Crystal  System  Theory  Remark  ΔZPE‡ (transition state minus adsorbed state) [eV]  Zero-point energy correction to the transition-state energy relative to the separated reactants [eV]  Zero-point energy correction to the adsorption energy before reaction [eV]  ΔE_ZPE of the product state, referenced to the separated reactants [eV]
otherwise H-covered Si(001)-2×1 with rebonded SB steps  reaction SiHCl3(g) → SiHCl2* + Cl* (dissociative adsorption) at the two atoms of the upper terrace's last dimer (bare Si and bare Si), 4.73 nm² cell  r2SCAN+rVV10  a bare dimer is flat rather than buckled in some state  -0.01  -0.01  0.00  0.02